{"formula": "NbMoRuC", "sg": "P-6m2, hexagonal", "xc": "r2SCAN", "formation energy [eV/atom]": -0.2}